## α-cristobalite SiO₂(101) with single silanols (one OH per surface Si) at 4.9 per nm², reaction O-MoCl4* + H2O → O-MoCl3(OH)* + HCl (co-reactant's ligand exchange; following O-H* + MoCl5 → O-MoCl4* + HCl; the grafted Mo is bonded to one O of the surface), periodic surface cell, 1.63 nm²
transition-state theory on RPBE//r2SCAN+rVV10 results
remark: r2SCAN+rVV10 missed its lab check on barriers; a lower path may exist; the products lie above the transition state
log10 of the rate coefficient in s⁻¹ for crossing the barrier out of the adsorbed state at 400 °C: 6.9